DFT results

SnCrRbSe4 in P1, No. 1, P1 order with 56% unlike pairs
functional: hybrid DFT (HSE06)
highest spin magnetic moment among all atomic sites: 3.176 Bohr magnetons

Pr5P4S in Immm, No. 71
functional: PBEsol+U+SOC
mean density of states in a window of roughly ±0.2 eV centred on EF: 0.206 states/eV per atom
highest spin magnetic moment among all atomic sites: 1.881 Bohr magnetons
maximum magnitude of the site-projected orbital moment: 1.498 Bohr magnetons

CoCa8 in Fm-3m, No. 225, +1.5% uniaxial strain along [110], other dimensions held
functional: PET-OMAD-S (machine-learned potential)
strain-induced change in total energy: 1.013 meV/atom
σ (uniaxial, tension positive): 0.562 GPa

Ga3InZn4Zr8 in Immm, No. 71, -4.5% biaxial strain in the (010) plane
functional: PET-OMAD-S (machine-learned potential)
atomic volume: 18 Å³/atom